[PET-OMat-S (machine-learned potential)] monoclinic Ba5As2(001) surface (space group C2/c), 12.9 Å thick film: surface energy γ = 0.35 J/m^2
[HSE] Ti2NAs (space group R3m), (11-20) surface, 7.8 Å film (remark: doubtful: it includes the strain energy of another functional's geometry): surface energy γ = 1.85 J/m^2
[LDA] Ti4In3 (space group P63/m), (10-11) surface, 7.8 Å film (remark: doubtful: it includes the strain energy of another functional's geometry): surface energy γ = 1.68 J/m^2
[r²SCAN] orthorhombic SrMg2In6(100) surface (space group Immm), 8.9 Å thick film: surface energy γ = 0.67 J/m^2
[GGA-PBEsol] hexagonal CoO(10-10) surface (space group P63mc), 9.3 Å thick film (remark: not the ground state): surface energy γ = 0.43 J/m^2
[LDA] monoclinic Zr2N2O(110) surface (space group C2/m), 11.7 Å thick film (remark: doubtful: it includes the strain energy of another functional's geometry): surface energy γ = 2.17 J/m^2
[MACE-MPA-0 (machine-learned potential)] V2Pd3 (space group I4/mmm), (110) surface, 5.7 Å film: surface energy γ = 1.89 J/m^2
[r²SCAN] cubic CdPo(110) surface (space group F-43m), 7.1 Å thick film: surface energy γ = 0.23 J/m^2
[PBEsol+SOC] tetragonal Gd2Pd2In(100) surface (space group P4/mbm), 3.8 Å thick film: surface energy γ = 1.32 J/m^2
[r²SCAN] ferropseudobrookite (FeTi2O5), (001) surface plane, 10.0 Å thick film: surface energy γ = 1.23 J/m^2
[r2SCAN+rVV10] cubic Ni6Zn2C(111) surface (space group Fm-3m), 8.3 Å thick film: surface energy γ = 2.46 J/m^2
[vdW-DF-cx] trigonal CoAuIn(11-20) surface (space group P3m1), 4.4 Å thick film (remark: doubtful: it includes the strain energy of another functional's geometry): surface energy γ = 1.11 J/m^2
[SevenNet-l3i5 (machine-learned potential)] monoclinic LaAuO3(100) surface (space group P21/m), 11.4 Å thick film: surface energy γ = 0.47 J/m^2
[HSE12s] hexagonal ScPt3Al2(10-10) surface (space group P63/mmc), 7.4 Å thick film (remark: doubtful: it includes the strain energy of another functional's geometry): surface energy γ = 2.08 J/m^2
[WC] tetragonal V8W(101) surface (space group I4/mmm), 11.3 Å thick film (remark: doubtful: it includes the strain energy of another functional's geometry): surface energy γ = 3.04 J/m^2
[PBEsol+U] cubic K2NiF6(110) surface (space group Fm-3m), 5.7 Å thick film: surface energy γ = 0.24 J/m^2
[r²SCAN] orthorhombic Hf5ZrRu6(010) surface (space group Cmmm), 6.8 Å thick film: surface energy γ = 2.59 J/m^2
[HSE] hexagonal Y3PtPd2In3(10-10) surface (space group P-62m), 19.7 Å thick film (remark: doubtful: it includes the strain energy of another functional's geometry): surface energy γ = 1.33 J/m^2
[GGA-PBEsol] hexagonal Ti4C2SSe(11-20) surface (space group P-6m2), 6.4 Å thick film: surface energy γ = 2.36 J/m^2
[HSEsol] orthorhombic ZrO2(110) surface (space group Pca21), 10.9 Å thick film (remark: doubtful: it includes the strain energy of another functional's geometry): surface energy γ = 1.64 J/m^2; vs measured: ZrO2 (phase not stated): mean surface energy 0.6 J/m²
[optPBE-vdW] awaruite (Ni3Fe), (311) surface plane, 6.3 Å thick film (remark: doubtful: it includes the strain energy of another functional's geometry): surface energy γ = 2.47 J/m^2
[optPBE-vdW] tetragonal ordered InP0.2As0.8(110) surface (space group I4/mmm), 11.2 Å thick film (remark: doubtful: it includes the strain energy of another functional's geometry): surface energy γ = 0.38 J/m^2
[PET-OMAD-S (machine-learned potential)] orthorhombic TaCo(110) surface (space group Cmcm), 4.2 Å thick film: surface energy γ = 2.56 J/m^2
[GGA-PBEsol] monoclinic Au3Ag2In2(100) surface (space group C2/m), 17.7 Å thick film: surface energy γ = 0.78 J/m^2
[HSE] orthorhombic Mg6Ga5Al(001) surface (space group Immm), 12.8 Å thick film (remark: doubtful: it includes the strain energy of another functional's geometry): surface energy γ = 0.69 J/m^2
[SevenNet-0 (machine-learned potential)] orthorhombic Ca2LaIr(001) surface (space group Pnma), 9.8 Å thick film: surface energy γ = 0.48 J/m^2
[GGA-PBEsol] cubic SrPdSi(001) surface (space group P213), 13.0 Å thick film: surface energy γ = 1.19 J/m^2
[r2SCAN+rVV10] FrRbCu2Te2 (space group Cm), (010) surface, 6.5 Å film: surface energy γ = 0.42 J/m^2
[r²SCAN] Bi2InS4Cl (space group C2/m), (010) surface, 3.9 Å film: surface energy γ = 0.21 J/m^2
[GGA-PBEsol] orthorhombic Y6In5Ga(100) surface (space group Cmmm), 7.8 Å thick film: surface energy γ = 1.07 J/m^2
[HSE] tetragonal FePd2Ni5(100) surface (space group I4/mmm), 5.5 Å thick film (remark: doubtful: it includes the strain energy of another functional's geometry): surface energy γ = 1.56 J/m^2
[PET-OMAD-S (machine-learned potential)] hexagonal TaMo3C2N2(11-20) surface (space group P-6m2), 5.8 Å thick film: surface energy γ = 2.78 J/m^2